crystal  space group  method  splitting of the top two valence bands [eV]
TmScO2Te  P21/m, No. 11  r2SCAN  0.53
Ca3OSe2  C2/c, No. 15  r2SCAN  0.00
C9H11AlO2Se  P-1, No. 2  r²SCAN+rVV10  0.15
AIS  R-3m, No. 166  r2SCAN  0.08
Dy2ZnS4  Pnma, No. 62  r2SCAN  0.01
Hg3SiS2F6  P-3m1, No. 164  r²SCAN+rVV10  0.00
Ag2GaBS4  I-4, No. 82  r2SCAN  0.48
AgInTeSe  Cc, No. 9  r²SCAN+rVV10  0.08
NaTlSe  Pnma  r²SCAN+rVV10  0.42
catamarcaite (Cu6GeWS8)  -  r2SCAN  0.00
CsRbSbF5  Cmcm, No. 63  r2SCAN  0.03
Cs2TlInF6  Fm-3m, No. 225  r2SCAN  2.00
ZnBe3Se4  P-43m, No. 215  r2SCAN  0.00
LiErSe2  R-3m, No. 166  r2SCAN  0.00
phenacite-type lithium tungsten oxide  -  r2SCAN  0.00
strontium orthoborate  Pnnm, No. 58  r2SCAN  0.00
Mg4B6O12Se  I-43m  r2SCAN  0.00
clinoenstatite (MgSiO3)  P21/c  r2SCAN  0.00
In2SiSeS2  C2/m, No. 12  r²SCAN+rVV10  0.28
Na8GeO6  P63cm, No. 185  r2SCAN  0.00
TlBS3  Cc, No. 9  r2SCAN  0.48
MgGaAlTe2Se2  P1, No. 1  r²SCAN+rVV10  0.13
CsEr2Cu3S5  Cmcm, No. 63  r2SCAN  0.01
(HNO3)(XeF2)  Pnma, No. 62  r²SCAN+rVV10  0.00